Simulation summary

AlGaN2 (P3m1), point defect Al_Ga^0, 36-atom supercell, referenced to the pure elements | DFT-r2SCAN (remark: doubtful: it includes the strain energy of another functional's geometry) | formation energy: -2.11 eV
CoNiCuAl (I-4m2), point defect v_Ni^0, 32-atom supercell, referenced to the pure elements | DFT-PBEsol | formation energy: 1.36 eV